{"formula": "Cr5Fe3(0 1 0) surface", "sg": "Cmmm", "case": "d_slab = 3.9 Å", "xc": "r2SCAN+rVV10", "remark": "doubtful: the cells may be in different spin or electronic states, so their differences needn't come from the stated change", "density of states N(E) averaged over approximately EF ± 0.2 eV [states/eV per atom]": 0.902, "degree of spin polarisation around EF [%]": -30.77, "maximum atom-resolved spin moment [Bohr magnetons]": 2.889}